Calculated properties

r²SCAN run on K4MoO5 (space group P-1) finished: energy above competing phases = 35 meV/atom
G₀W₀@r²SCAN, before the exciton run on ordered Mg0.5Hg0.5O (space group R-3m) finished: theoretical band gap by G0W0, before the exciton = 3.50 eV
PBEsol run on HfO2: monoclinic HfO2 with 1 Al and 1 N added, and 1 Hf and 2 O removed, in charge state −2, structure 90aa50 finished: energy from the start = -0.07 eV
r²SCAN run on ThRhP (space group P63/mmc) finished: density = 10.28 g/cm³, energy above competing phases = -40 meV/atom, cohesive energy = 6.37 eV/atom, states at Fermi level = 0.34 per eV per atom
r²SCAN run on B-Gd2O3 finished: density = 8.32 g/cm³, energy above competing phases = 21 meV/atom, cohesive energy = 7.01 eV/atom [measured: density = 8.298 g/cm³ (monoclinic)]
r²SCAN run on W-Ir compound WIr2 (space group Cmcm) finished: energy of formation = -0.31 eV per atom
r²SCAN run on Ni-Be compound Ni5Be (space group Cmmm) finished: energy of formation = -0.10 eV per atom
r²SCAN, with faces that a learned potential relaxed and DFT didn't run on KSiCN3 (space group Pca21) finished: formation energy of a 5 nm particle, from slabs that a learned potential relaxed and DFT didn't = -0.640 eV per atom
r²SCAN run on CaNi4Cu2 (space group P42/mnm) finished: energy of formation = 0.02 eV per atom
r²SCAN+rVV10 run on hcp Cd(10-10) surface finished: work function = 4.11 eV [measured: Cd (P63/mmc): work function = 4.22 eV (relatively uncertain, contact potential difference)]
r²SCAN+rVV10 run on GaAlWO6 (gallium aluminum tungsten oxide) (space group P42nm) finished: density = 7.01 g/cm³, energy above competing phases = 13 meV/atom, cohesive energy = 6.14 eV/atom
HSE06 run on GaOCl (space group Pmmn) finished: theoretical least direct gap = 5.55 eV
r²SCAN run on LiGdO2 (lithium gadolinium oxide) (space group Pnma) finished: volume = 12.9 Å³ per atom
r²SCAN run on RbNbCl6 (rubidium niobium chloride) (space group C2/c) finished: volume = 28.3 Å³ per atom
r²SCAN+D4 run on ZnBiO2Cl (space group P4/nmm) finished: energy of formation = -1.17 eV per atom
PBE run on CaHf2Ge2H (space group P-4m2) finished: net moment = 0.00 μB per atom